Calculated properties

Calculations on Ba3Al2Si2 in Immm with PBEsol yield a theoretical band gap of 0.00 eV.
Calculations on KSbO₃ in R-3 with HSE06 yield a theoretical band gap of 4.37 eV.